r2SCAN+rVV10 run on one Au atom on free-standing monolayer 1H-WSe2 with two neighbouring empty Se columns, where it lands finished: Bader partial charge of gold = -0.30 e, Hirshfeld atomic spin moment, Au = 0.03 μ_B, net spin moment = 1 μ_B, minimum Au–W distance = 2.70 Å